Simulation summary

crystal  space group  functional  result
Zr-Ti-Mo-Rh compound ZrTiMoRh  P4mm, no. 99  r2SCAN  formation energy from the elements -0.47 eV per atom
Ag8STe2  C2/m, no. 12  r2SCAN  n(Ag 4d) per atom summed over filled states 9.9; occupied Ag 4d band center relative to the Fermi level -4.35 eV; n(Te 5s) per atom summed over filled states 1.9; occupied Te 5s band center relative to the Fermi level -11.69 eV; n(Te 5p) per atom summed over filled states 4.7; occupied Te 5p band center relative to the Fermi level -3.19 eV
Ba3Ag3InTe6 (barium silver indium telluride)  Cmc21, no. 36  r2SCAN+rVV10  11 component of the elastic stiffness tensor in Voigt notation 74.3 GPa; 12 component of the elastic stiffness tensor in Voigt notation 26.9 GPa; 13 component of the elastic stiffness tensor in Voigt notation 23.7 GPa; 22 component of the elastic stiffness tensor in Voigt notation 60.2 GPa; 23 component of the elastic stiffness tensor in Voigt notation 23.4 GPa; 33 component of the elastic stiffness tensor in Voigt notation 41.5 GPa
Ti-Mo compound TiMo  Pmmn, no. 59  r2SCAN  width of the hyperbolic region 0.00 eV; ⟨ε2^inter⟩ (800–2500 nm) 52